Computed values

| formula | space group | case | functional | remark | result |
|---|---|---|---|---|---|
| TiCd2 | P63/mmc | - | PBE | doubtful | electronic density of states near the Fermi level (within about 0.4 eV) 0.735 states/eV per atom; largest local magnetic moment (spin contribution) 1.076 μ_B |
| Mo2WN3 | Cmc21 | - | r2SCAN | - | electronic density of states near the Fermi level (within about 0.4 eV) 0.442 states/eV per atom |
| NbRu4MoC6 | P-6m2 | +1.5% uniaxial strain along [0001] | PBEsol | - | electronic density of states near the Fermi level (within about 0.4 eV) 0.520 states/eV per atom; E_strained − E_unstrained 4.677 meV per atom; σ_uniaxial (tensile > 0) 9.832 GPa |
| Ta2CS | Amm2 | - | PBE | - | electronic density of states near the Fermi level (within about 0.4 eV) 0.340 states/eV per atom |
| Mo3ReS8 | Imm2 | +1% biaxial strain in the (010) plane | PBE+D3(BJ) | - | electronic density of states near the Fermi level (within about 0.4 eV) 0.252 states/eV per atom; E_strained − E_unstrained 2.152 meV per atom; avg. in-plane stress (+ = tension) 2.160 GPa |
| La3MnBr3 | Pm-3m | no spin | PBE | - | electronic density of states near the Fermi level (within about 0.4 eV) 0.920 states/eV per atom |
| elemental tin (Sn) | Imma | - | r2SCAN | - | electronic density of states near the Fermi level (within about 0.4 eV) 0.438 states/eV per atom |
| Pt2SSe3 | Pm | Pm order with 42% unlike pairs | LDA | - | electronic density of states near the Fermi level (within about 0.4 eV) 0.289 states/eV per atom; configurational energy (P2/m ordering taken as zero) -1.395 meV per atom |
| TaMnFe4 | P-6m2 | - | r2SCAN | - | electronic density of states near the Fermi level (within about 0.4 eV) 0.503 states/eV per atom; spin polarisation in the vicinity of the Fermi level 5.50 %; largest local magnetic moment (spin contribution) 3.504 μ_B |
| Ba2Cu3O4Cl2 | I4/mmm | +1.5% shear strain between [001] and [100] | PBEsol | - | electronic density of states near the Fermi level (within about 0.4 eV) 0.294 states/eV per atom; E_strained − E_unstrained 0.126 meV per atom; shear stress τ 0.215 GPa |
| ReSSe | P3m1 | - | LDA | - | electronic density of states near the Fermi level (within about 0.4 eV) 0.683 states/eV per atom |
| Mg14ZnIn | Amm2 | - | revTPSS | - | electronic density of states near the Fermi level (within about 0.4 eV) 0.375 states/eV per atom |